Simulation summary

Within PET-OMAD-S (machine-learned potential), rutile SnO2 [P42/mnm] is found to have a Debye temperature from elastic wave velocities of 386.5 K. As measured, SnO2 (P42/mnm) has a Debye temperature of 570 K.
MgCd3Te3Se [#6] was studied in PET-MAD-S 1.6 (machine-learned potential), where its Debye temperature from elastic wave velocities equals 168.3 K.
CaIn2S3O [#8] was studied in DFT-HSE06, where its Debye temperature from elastic wave velocities equals 323.9 K.
Within DFT-HSE06, Sc2Ru3Ga [Cmmm] is found to have a Debye temperature from elastic wave velocities of 401.4 K.
Within HISS, Tl2SCl6 [#71] is found to have a Debye temperature from elastic wave velocities of 145.7 K.
Ga2Al2N3As [#35] was studied in PET-OMAD-S (machine-learned potential), where its Debye temperature from elastic wave velocities equals 560.4 K.
Within SevenNet-l3i5 (machine-learned potential), GaAl3As3Sb [#8] is found to have a Debye temperature from elastic wave velocities of 298.1 K.
Within DFT-PBEsol, TiVN [#123] is found to have a Debye temperature from elastic wave velocities of 589.4 K.